Computed values

TlCu4Te4 (C2/m); r2SCAN+rVV10; width of the transparency window above the lowest plasmon 0.00 eV; hyperbolic bandwidth 0.67 eV; metric chroma (C*) 22; L* colour parameter 52; a* (redness/greenness) 14; CIELAB b* -17